DFT (r2SCAN) predicts that Li1 Mo1 N3 Tc1 (P21/m, monoclinic) has a formation energy per atom of -0.5 eV atom⁻¹.

DFT (r2SCAN) gives Y<sub>3</sub>Sc<sub>3</sub>IrSi<sub>2</sub> (P-62m, no. 189) an average spin moment per Y atom including induced moments of 0.22 μ_B and an average spin moment per Sc atom including induced moments of 0.23 μ_B.

DFT (r2SCAN) gives Ti<sub>5</sub>VFe<sub>4</sub> (P4/mmm, no. 123) a B<sub>0</sub> of 177 GPa.

r2SCAN shifted to the HSE06 gap predicts that Yb<sub>2</sub>Te<sub>2</sub>S<sub>2</sub>O<sub>13</sub> (P-1, no. 2) has a RI (long-wavelength limit) of 1.70, an ion-clamped dielectric constant of 2.89, a real refractive index (589 nm) of 1.72, a birefringence in the long-wavelength limit of 0.058, a double refraction for 589 nm light of 0.061 and a V-number of 54.

r2SCAN+U predicts that BaCoRuO<sub>5</sub> (P-1, no. 2) has a size of the Co NMR quadrupolar coupling C<sub>Q</sub> of 132 MHz and a highest zero-field quadrupole resonance frequency of the Co nuclei of 27.8 MHz.

DFT (r2SCAN) predicts that Zr<sub>2</sub>AlGe<sub>3</sub> (Amm2, no. 38) has a C<sub>abs</sub>/V of a small sphere in water (400–700 nm) of 9.4 μm²/μm³ and a C<sub>abs</sub>/V of a small sphere in water (700–1350 nm) of 4.7 μm²/μm³.

r2SCAN+U predicts that MgNiO3 (R-3) has an energy separation between the two highest valence bands of 0.01 eV.

DFT (r2SCAN) predicts that Au<sub>8</sub>Zn<sub>2</sub>Al<sub>3</sub> (Cmmm, no. 65) has a formation energy per atom of -0.2 eV atom⁻¹.

DFT (r2SCAN) gives ScPd<sub>2</sub>Cu<sub>2</sub> (C2/m, no. 12) a smallest copper–copper separation d<sub>min</sub> of 2.55 Å, a d<sub>NN</sub>(Pd–Cu) of 2.68 Å and a d<sub>NN</sub>(Sc–Pd) of 2.70 Å.

DFT (r2SCAN) predicts that the 193Ir Mössbauer spectrum of Nb<sub>2</sub>Ir<sub>2</sub>SnSi (Pm, no. 6) has a mean IS (vs. metallic Ir) of 1.29 mm/s.

DFT (r2SCAN) gives Th<sub>6</sub>Mn<sub>23</sub> (Fm-3m, no. 225) a local magnetic moment on Th of -0.17 μ_B.

GW (G0W0 from r2SCAN) gives LaTaO4 (Cmc21) a computed band gap of 5.4 eV.

r2SCAN+rVV10 predicts that Ag<sub>2</sub>AuSiSe<sub>4</sub> (I-42m, no. 121) (remark: metallic, and in good metals electrons carry most of the heat) has a B/G ratio of 5.14, a longitudinal elastic wave velocity (v<sub>l</sub>) of 3.48 km s⁻¹, a v<sub>t</sub> of 1.37 km s⁻¹, a mean sound velocity v<sub>m</sub> of 1.55 km s⁻¹, a Θ<sub>D</sub> of 159 K and a glass limit of κ<sub>lat</sub> of 0.41 W/m·K.

DFT (r2SCAN) gives LaCoGa2 (Cmcm) a CIE L* of 78, a color coordinate a* of -2, a CIE b* of 3 and a chroma in the CIE L*a*b* colour space of 3.

DFT (r2SCAN) predicts that NbPt<sub>5</sub>Al<sub>4</sub> (Pmmm, no. 47) has a formation energy per atom of -0.9 eV atom⁻¹.

DFT (r2SCAN) predicts that ScNiPdPt (Pmmm, no. 47) has a size of the spin moment per nickel atom with spin-orbit interaction included of 0.54 μ_B and a total spin moment M<sub>spin</sub> with spin–orbit coupling (SOC) of 0.55 μB per formula unit.

DFT (r2SCAN) predicts that Na<sub>3</sub>Mg<sub>2</sub>SbO<sub>6</sub> (C2/m, no. 12) has a shear modulus of 76.3 GPa, a modulus of elasticity of 185 GPa, a Poisson's ratio σ of 0.21, a density of 4.23 g/cm^3, a bulk modulus of elasticity of 106 GPa and a universal anisotropy index A^U of 0.32.

DFT (r2SCAN) predicts that FePd<sub>12</sub>In<sub>3</sub> (P4/mmm, no. 123) has a formation energy per atom of -0.4 eV atom⁻¹.

DFT (r2SCAN) gives the 121Sb Mössbauer spectrum of Sr<sub>2</sub>Cu<sub>4</sub>BiSb<sub>3</sub> (P-4m2, no. 115) an average isomer shift relative to InSb of 0.82 mm/s.

DFT (r2SCAN) gives Fe<sub>2</sub>CoGaN (P4/mmm, no. 123) an average Bader charge of Fe of 0.56 e, an average Bader charge of Co of 0.30 e, an average Bader charge of Ga of 0.04 e and an average Bader charge of N of -1.45 e.

DFT (r2SCAN) predicts that BaRhZn<sub>2</sub>In (P4/mmm, no. 123) has a Ba-5d N(E<sub>F</sub>) per eV per Ba atom of 1.20, a Rh-4d N(E<sub>F</sub>) per eV per Rh atom of 0.38, a Zn-3d N(E<sub>F</sub>) per eV per Zn atom of 0.007, an In-5s N(E<sub>F</sub>) per eV per In atom of 0.015 and an In-5p N(E<sub>F</sub>) per eV per In atom of 0.44.

DFT (r2SCAN) gives Ba<sub>8</sub>Al<sub>10</sub>O<sub>5</sub>(BO<sub>3</sub>)<sub>12</sub> (P-1, no. 2) a B<sub>0</sub> of 74 GPa.

DFT (r2SCAN) gives LaAgAu (P-6m2) an unscreened Drude plasma frequency ħω_p of 4.76 eV, a minimum unscreened plasma energy over polarizations of 4.00 eV, a ħω of the lowest plasmon of 10.57 eV, a plasmonic figure of merit −ε′/ε″ at 633 nm of 0.98, a solar absorptance of an opaque sample of 34 % and a visible light transmittance of a 10 nm film of 41 %.

DFT (r2SCAN) gives CuPd<sub>4</sub>Se<sub>8</sub> (F-43m, no. 216) a d<sub>NN</sub>(Cu–Se) of 2.40 Å and a d<sub>NN</sub>(Pd–Se) of 2.50 Å.